DFT results

Q: What does r2SCAN give for MgTiIrAl [F-43m]?
A: The largest longitudinal e is 0.30 C/m², the largest longitudinal d is 1.2 pC/N, the largest shear d is 2.1 pC/N, the size of hydrostatic d is 0.0 pC/N, the largest longitudinal g is 3.7 mV m/N and the largest thickness coupling k2 is 0.1 %.